Calculated properties

| formula | space group | case | theory | remark | EA [eV] |
|---|---|---|---|---|---|
| PbZnTe2 | #156 | 2D slab, 1L nanosheet | TASK | doubtful | 3.6 |
| Bi2S2Te | R-3m | sheet, 2 layers | PBEsol+D3(BJ) | - | 4.9 |